First-principles data

When the (100) surface of MgSO4 in I41/amd (9.9 Å film) is calculated with SevenNet-0+D3(BJ) (machine-learned potential), the surface energy σ is 0.51 J/m².
We ran HSE on the (101) surface of Zr5AlPb2 in I4/mcm, No. 140 (slab thickness = 12.3 Å) and found that its D(E) averaged from about 0.2 eV below to about 0.2 eV above EF is 0.701 states/eV per atom.
We ran r²SCAN on the (110) surface of NaNiO2 in P2_1/c, No. 14 (slab thickness = 11.7 Å) and found that its valence band maximum below the vacuum level is 4.17 eV.
When the (110) surface of Rh2CoAl in Fm-3m, No. 225 (slab thickness = 6.3 Å) is calculated with HSE, the net magnetization is 0.81 Bohr magnetons per atom.
When the (001) surface of ZnAs2 in P2_1/c, No. 14 (slab thickness = 11.7 Å) is calculated with optB88-vdW, the valence band maximum below the vacuum level is 5.15 eV.
When Bi2Pd in Fm-3m, No. 225 is calculated with LDA, the D(E) averaged from about 0.2 eV below to about 0.2 eV above EF is 0.382 states/eV per atom and the avg. Fermi velocity vF is 8.132 10⁵ m/s.
When a neutral scandium-site vacancy (next to 2 Pt) in Sc2IrPtIn4 in Amm2, No. 38 (simulation box of 24 atoms) is calculated with GGA-PBEsol, the D(E) averaged from about 0.4 eV below to about 0.4 eV above EF is 0.496 states/eV per atom.
We ran HSE on a substitutional lithium impurity at the calcium site in CaV2O5 in P2_1/m, No. 11 (site fraction 1/4) and found that its calculated occupied-unoccupied gap is 0.000 eV.
We ran optB88-vdW on Ca2Pd9Sb4 in P-3m1, No. 164 and found that its D(E) averaged from about 0.4 eV below to about 0.4 eV above EF is 0.493 states/eV per atom.
When a substitutional niobium impurity at the tantalum site in TaIrSi in Pnma, No. 62 (site fraction 1/8) is calculated with r2SCAN+SOC, the D(E) averaged from about 0.4 eV below to about 0.4 eV above EF is 0.283 states/eV per atom.
We ran r2SCAN-L on a neutral O interstitial in HfTa3C4 in Cmmm (32-atom cell) and found that its D(E) averaged from about 0.4 eV below to about 0.4 eV above EF is 0.273 states/eV per atom.
We ran LDA on Ag substituting for Ni (site 4 of 5) in PtNi7Ge8 in Cm (1 in 14) and found that its D(E) averaged from about 0.4 eV below to about 0.4 eV above EF is 0.351 states/eV per atom.